| Compound | Symmetry | Functional | Bandgap calculated with the HSE06 hybrid functional [eV] | observed |
|---|---|---|---|---|
| K₄MnN₃ | #12 | HSE06 hybrid DFT | 0.00 | - |
| monoclinic vanadium dioxide | #14 | HSE06 hybrid DFT | 1.25 | optical gap 0.6 eV (monoclinic M1, insulating phase) |
| SrLaMnO4 | I4mm | HSE06 hybrid DFT | 0.11 | - |
| Sr₃RuO₆ | #14 | HSE06 hybrid DFT | 1.11 | - |
| Tl₂CuNiCl₆ | #123 | HSE06 hybrid DFT | 1.11 | - |
| GeVO₃ | #148 | HSE06 hybrid DFT | 2.54 | - |
| Sr₄ZrRu₃O₁₂ | #14 | HSE06 hybrid DFT | 1.26 | - |
| potassium ferrate(V) | #62 | HSE06 hybrid DFT | 1.81 | - |
| CuVF₆ | #14 | HSE06 hybrid DFT | 1.50 | - |